DFT results

Calculations on Ru(CO)4 adsorbed on Ru/Si-terminated CsCl-type RuSi(110) precovered with 5.1 Cl per nm² (0.97 nm² cell) with rev-vdW-DF2 (remark: this method missed its lab check on clean surfaces; the layer rearranges into a higher form than its reference, and a lower one may exist) yield an adsorption energy E_ads (negative = bound) of -3.10 eV.
Calculations on MgCl2 on SnS2 in antiparallel AbC CbA stacking (sites lettered from the bottom, anions in capitals, strained to a common lattice) with optB86b-vdW (remark: not checked against measurements) yield an energy measured from that of the AbC AcB stacking sequence of 56.60 meV per unit cell, an interlayer spacing d (between the facing atomic planes) of 3.654 Å and an electrostatic potential step Δφ across the slab (vacuum above minus below) of 53.3 mV.
With rev-vdW-DF2, we obtain for the band of the Zr-O stretch of O bonded to Hf and Zr (mixed with the symmetric Hf-O stretch of O bonded to Hf and Zr; the higher in wavenumber of 2 such; one mode per cell) at the reacting site after the step O-H* + O-HfCl3* → (O)2HfCl2* + HCl (earlier: HfCl4 binds at O-H and loses Cl as HCl) on hydroxylated (-111)-oriented monoclinic ZrO2 surface with 4.5 × 10¹⁴ bridging OH/cm² (1.3 nm² cell) (remark: such values missed their lab check in r2SCAN+rVV10; the product may have lower forms) a harmonic frequency of 710 cm-1.
With HSE06-D3//r2SCAN+rVV10, we obtain for octafluorocyclobutane adsorbed on Ge(100)-(2×1), with one OH and one H on each dimer, and every OH on the same side of the row (coverage 0.78 per nm², intact) (remark: not checked against measurements) an adsorption energy (negative if bound) of -0.30 eV.
Calculations on a Cr interstitial defect in indium aluminum arsenide (InAl3As4) (No. 215) (an ordered alloy) with DFT (r2SCAN) (remark: a lower state may be missing) yield an unpaired electron number in the q = +2 state of 4, an unpaired electron number in the q = +1 state of 5, a local magnetic moment on the Cr atom in charge state +2, within its PAW sphere of 3.32 μ_B and a local magnetic moment on the Cr atom in charge state +1, within its PAW sphere of 3.59 μ_B.
With HSE06 on r2SCAN+rVV10 geometries, we obtain for antipolar orthorhombic (Pbca) ZrO2 with Tm on 6.25% of the cation sites and compensating vacancies on 1.56% of the O sites (stress-free, one quasi-random Zr30Tm2O63 cell) (remark: not checked against measurements; 4f levels left out) an energy of the highest filled state with respect to the polar Pca2_1 phase's, with the anions as the alignment reference of -0.10 eV and an E_CBM − E_CBM(polar Pca21 phase), aligned at the anions of -0.03 eV.
With r2SCAN+rVV10, we obtain for an isolated Pd adatom on clean m-HfO2(-111) (remark: this method missed its lab check on barriers) an adatom migration barrier for hopping in the most favourable direction of 0.632 eV.
With RPBE ΔSCF on r2SCAN+rVV10 geometries, we obtain for a Nb atom (in Cl3Nb; bonded to 3 Cl, and to 4 Si and 4 Ni of the surface) of reacted NbCl5 (split into Cl3Nb (on Ni and Si), Cl (on Si) and Cl (on Ni and Si)) on NiSi(010) (clean surface, Pnma indexing, b = shortest axis) (coverage 0.89 per nm²) (remark: its lab check passed, but had no case like this; the thin slab distorts; the surface is metastable, as it has a lower form; its calibration, in a metal, may not carry over; other products may be lower; less sure for a transition metal in a compound) a Nb 3d5/2 core-level binding energy (CLBE, Fermi-level reference, aligned to one measured peak) of 203.45 eV.
With r2SCAN+rVV10, we obtain for a 6-atom Co cluster on α-cristobalite SiO2(101) with 2.4 OSiMe3 and 2.4 OH per nm² (remark: this method missed its lab check; reactions weren't searched for, so a lower one may exist) an energy of the surface-bond-breaking configuration relative to the lowest-energy intact configuration of -1.97 eV.
Calculations on Hf0.5Zr0.5O2:Sr (Pca2₁, 3.12% cation-site substitution, 1.56% of O sites vacant for charge balance) ((111) film at +1% biaxial strain, one quasi-random Zr16Hf15SrO63 cell, uniform polarization reversal through the tetragonal structure) with r2SCAN+rVV10 (remark: not checked against measurements) yield a ferroelectric switching energy barrier of 47.5 meV per formula unit, an energy offset of the reversed-polarization state from the starting state, without dopant migration of 24.2 meV per formula unit, a half the switched polarization along c of 46.3 μC/cm² and an out-of-plane spontaneous polarisation of 26.6 μC/cm².
Calculations on the gas-phase dissociation W(CO)5(PMe3) → W(CO)5 + PMe3 with PBE0-D3(BJ)//ωB97X-D3(BJ) (remark: not checked against measurements) yield a bond dissociation energy at 0 K of 2.38 eV.
With HSE06 ΔSCF, we obtain for an O atom (bonded to 1 H at 0.96 Å and 3 Ga at 1.98 to 2.14 Å; bonded to the added H; 1.3 Å into the β-Ga2O3 from the interface) at interstitial H (charge +1; 0.3 Å into the β-Ga2O3 from the interface) in a stack of SiO2 (amorphous) on Ga2O3(-201) (β phase) (remark: atoms' shifts narrowly missed their lab check; one small model of the interface; a lower structure may be missing) an O 1s binding-energy shift (ΔEB) with respect to the average line in the β-Ga2O3 without the defect of 2.17 eV.
Calculations on an O vacancy with added F near the interface of SiO2 on the polar faces of 4H-SiC (2.6 Å into the amorphous SiO2 from interface 1, the Si face, (0001), of 4H-SiC against SiO2) with HISS (remark: one site in one model; not checked against measurements) yield a passivation energy (negative if exothermic) relative to molecular F2, for EF at the 4H-SiC mid-gap of -4.58 eV and a passivation energy using HF, liberating 1/2 H2, negative when exothermic, with EF at gap centre of 4H-SiC of -1.54 eV.
Calculations on missing O atom near the interface of amorphous Hf0.5Zr0.5O2 with amorphous SiO2 (0.3 Å into the amorphous Hf0.5Zr0.5O2 from interface 1) with TASK (remark: one site in one model; a metastable level in HSE06; a lower structure may be missing; the same calculation in HSE06 missed its lab check) yield a thermodynamic transition level ε(+2/+1) relative to the valence band maximum of amorphous Hf0.5Zr0.5O2 of 3.96 eV.
Calculations on a Mo interstitial defect in gallium aluminum phosphide (GaAl3P4) (No. 215) (an ordered alloy, with the pure elements as reservoirs) with hybrid DFT (HSE06) (remark: a lower state may be missing; a hybrid suits this metal reservoir poorly; not checked against measurements) yield a ΔHf (EF = E_VBM + Eg/2) of 2.84 eV, an energetically most favorable charge state, Fermi level halfway between VBM and CBM of 1 e, a charge-state +2 formation energy (EF at the VB maximum) of 1.13 eV, a charge-state +1 formation energy (EF at the VB maximum) of 1.69 eV and a charge-state 0 formation energy (EF at the VB maximum) of 2.84 eV.
With harmonic transition-state theory on optB88-vdW//rev-vdW-DF2, we obtain for the surface reaction PtF(ads) + H(ads) → Pt(ads) + HF(ads) on Pt(111) (remark: the same calculation in rev-vdW-DF2 missed its lab check on barriers; the saddle is only one stage's, and another may be higher; DFT didn't follow the whole path) a lg(kf/s⁻¹) at 200 °C, site-normalised, unit coverages of 7.4, a lg(kf/s⁻¹) at 300 °C, site-normalised, unit coverages of 8.2, a lg(kf/s⁻¹) at 400 °C, site-normalised, unit coverages of 8.8 and a log10 of the reverse rate constant in s⁻¹ at 300 °C, per site at unit coverages of 10.5.
With r2SCAN ΔSCF on r2SCAN+rVV10 geometries, we obtain for a C atom (in C2H5; bonded to 2 H and C, and to O of the surface) of reacted AlEt3 (split into C4H10Al (on Cu and O) and C2H5O (with O from the slab, with no bond to the surface)) on bare Cu2O(111) surface (coverage 0.81 per nm²) (remark: its lab check passed, but had no case like this; another termination may be more stable; the surface is metastable, as it has a lower form; other products may be lower; less sure, as electrons probably drifted into a level that the hole pulls down) a C 1s binding energy (referenced to the vacuum level of the adsorbate-free surface, calibrated to one measured line) of 291.76 eV.
Calculations on the cleavage of the Si–Si bond in the Si cluster model Si(OH)3-SiH(SiH3)2 by aqueous F⁻ (3 further explicit waters, etchant at 1 mol/L, associative path) with LC-ωPBE-D3(BJ)/SMD//B3LYP-D4 (remark: this method missed its lab check) yield a G(product complex) − G(separated reactants) at 25 °C of -55.7 kJ/mol.
With optB88-vdW//rev-vdW-DF2, we obtain for the surface reaction AlH(CH3)2(a) → AlH(CH3)(a) + CH3(a) on Al-terminated Al3Ti(110) with F preadsorbed at 15.0 atoms nm⁻² (1.4 nm² cell) (remark: this method puts whole depositions too far uphill; the surface itself rearranges; an adsorbed state may be short-lived; the layer rearranges into a lower form than its reference; the layer has a lower arrangement that the search missed; may include a further rebuilding of the surface) a reaction energy relative to isolated adsorbed species, without coadsorbate interactions of -1.36 eV.
With r2SCAN molecular dynamics, we obtain for the recoil ejection of SiCl from the surface of β-Si3N4(0001) with 6.0 NH2 and 6.0 NH per nm², then modified (NH2 replaced by Cl: 0.7 per nm²) (kick along the outward normal to the group SiCl as a whole, which has 3 Si-N bonds to the surface and whose Si lies 2.30 Å below the highest atom, 1.50 nm² cell at 0 K, one trajectory after a recoil of 37.37 eV) a rise in potential energy 39.71 fs into the simulation of 14.74 eV, a rise in potential energy 46.35 fs into the simulation of 16.32 eV, a rise in potential energy 54.13 fs into the simulation of 17.59 eV and a rise in potential energy 96.87 fs into the simulation of 17.84 eV.
Calculations on isolated Mn_ad on Ta(110) (biaxial tension, ε = 3%) with r2SCAN+rVV10 (remark: this method missed its lab check on metal adatoms) yield an adsorption energy relative to the free atom (negative = bound) of -3.454 eV.
Calculations on an O atom (bonded to 1 In and 3 Ga; 2.87 Å from the defect) at an O vacancy (charge 0; the missing O was bonded to 1 In and 2 Ga; nearest metals Ga at 1.7 Å, Ga at 2.0 Å, In at 2.4 Å, In at 2.9 Å and Ga at 3.7 Å) in amorphous InGaO_x (In/Ga = 2/1) with DFT (r2SCAN) (remark: such values missed their lab check; a learned potential made the glass; it may ionize in a larger cell) yield a NQCC C_Q for ¹⁷O of 2.25 MHz and a quadrupolar asymmetry parameter ηQ of 0.20.
With r2SCAN with HSE06 band edges, we obtain for a Co-for-Al substitution in Al8SbAs7 (No. 216) (an ordered alloy, on the 16e site with 3 As + 1 Sb neighbours at a mean 2.49 Å) (remark: such peaks were too low in GaN; this method missed its lab check on levels) an emission peak energy for radiative electron capture in charge state 0 of 0.74 eV.
With ωB97X-D3(BJ), we obtain for gaseous P(iPr)3⁺ (doublet, cation of: triisopropylphosphine) a central atom–ligand distance d(P–C) of 1.820 Å, a minimum C-P-C angle of 113 degrees and a largest angle subtended at P by two C atoms of 115 degrees.
With ωB97M-V/SMD//B3LYP-D4, we obtain for the second intermediate in the aqueous cleavage of the Si-Si bond of SiH(OH)-Si on an edge of a ten-atom cage cut from silicon and capped with H, as on a (100) face (a cluster model of silicon) by water (helped by H3PO4) (3 further explicit waters, etchant at 1 mol/L, associative path; at this point: with the bond broken and a new group on the center) a net atomic charge of the silicon centre from intrinsic atomic orbitals of 1.24 e and a net atomic charge of the leaving Si from IAO population analysis of -0.35 e.
With transition-state theory on r2SCAN+rVV10 with rev-vdW-DF2's prefactor, we obtain for an adsorbed Bi monomer on clean W2N(001) in the tetragonal β-Mo2N-type phase (remark: this method missed its lab check on barriers; the slab's magnetism may be an artefact; the surface is metastable, as it has a lower form) a surface-diffusion hop rate per path, lowest-barrier direction, 25 °C of 6.4e-15 s⁻¹, a surface-diffusion hop rate per path, lowest-barrier direction, 100 °C of 1.4e-09 s⁻¹, a surface-diffusion hop rate per path, lowest-barrier direction, 250 °C of 0.0018 s⁻¹ and a surface-diffusion hop rate per path, lowest-barrier direction, 400 °C of 4.4 s⁻¹.
Calculations on H3PO4-mediated Nb–O bond scission in the Nb2O5 model cluster NbO(OH)2-ONbO(OH)2 in water (3 further explicit waters, etchant at 1 mol/L, a path on which the metal first binds the new group) with ωB97M-V/C-PCM//B3LYP-D4 (remark: this method missed its lab check; includes the metal's uptake of water; the metal may hold too few waters; forms with a further bridge, which can be much lower, were left out) yield a Gibbs energy change ΔG for forming the prereaction complex from the separated reactants at 25 °C of -45.5 kJ/mol, a G_rel of the 1st TS (forming Nb–O bond, 25 °C, zero at separated reactants) of -38.0 kJ/mol, a relative Gibbs energy ΔG of the intermediate (bond uncleaved, incoming non-water group bound to the metal, 25 °C, separated reactants as zero) of -80.5 kJ/mol, a Gibbs energy of the Nb–O cleavage transition state (TS2) at 25 °C measured from the reactants at infinite separation of -48.7 kJ/mol and a G(product complex) − G(separated reactants) at 25 °C of -64.0 kJ/mol.
Calculations on a Si vacancy near the Si/Si0.75Ge0.25(001) interface, with the Si pseudomorphic (2.0 Å into the Si from interface 1, at a site bonded to 4 Si) with HISS (remark: one site in one model; one charge is only metastable; a nearby site is lower; a lower state of another sort isn't counted; the same calculation in HSE06 missed its lab check) yield a defect transition level (+2/+1) above EV of Si0.75Ge0.25 of -0.11 eV and a defect transition level (-1/-2) above EV of Si0.75Ge0.25 of 1.10 eV.
Calculations on O on As's site next to O on As's site in zinc-blende GaAs (F-43m) (charge +2, C2v symmetry, local vibrational mode: the highest of 6, shared by the defect's O and O) with HSE06 at r2SCAN's lattice yield a harmonic vibrational frequency (64-site supercell, single k-point) of 442 cm-1.
With ωB97M-V//ωB97X-D3(BJ), we obtain for the gas-phase dissociative ionization e⁻ + Zr(vinyl)(NMe2)3 → Zr(vinyl)(NMe2)2 + NMe2⁺ (rearranged) + 2 e⁻ (remark: not checked against measurements) a thermodynamic threshold energy at 0 K of 9.54 eV.
With DD-r2SCAN, we obtain for Al on Ga's site next to Mg on Ga's site in β-Ga2O3 (C2/m) (in its lowest form at each charge) (remark: not checked against measurements) a P_min (q = -1, EF at VBM), lowest principal value of the elastic dipole tensor Pij (P > 0 for expansion) of -1.1 eV, a middle principal elastic dipole moment at charge -1, Fermi level at VBM (sign convention: positive expands the crystal) of 0.0 eV and a P1 in the -1 charge state for EF = Ev (elastic dipole principal values ordered P1 ≥ P2 ≥ P3, positive for dilatation of the crystal) of 0.3 eV.
With B3LYP-D4/C-PCM, we obtain for the second activated complex formed as HF splits the silicon–oxygen bond of SiF3-OSi(OH)3 (a cluster mimicking SiO2) in aqueous solution (4 further explicit waters, etchant at 1 mol/L, associative path; at this point: Si-O forms) a Si-O bond distance (bond to the leaving group) of 1.680 Å, an absolute value of the imaginary frequency of 75 cm-1, a length of the forming Si–O bond of 2.741 Å and a ∠(forming bond, bond to LG) of 77 degrees.